DFT results

* bare Cu(111), trihydrido(trimethylamine)aluminium adsorbed, 0.88 nm² cell: r2SCAN+rVV10 shortest distance from the molecule's Al to the surface's Cu 2.46 Å, shortest distance from the molecule's H to the surface's Cu 1.60 Å, elongation of the molecule's most stretched Al-H bond on adsorption 11 %, net Bader charge of the adsorbed molecule 0.36 e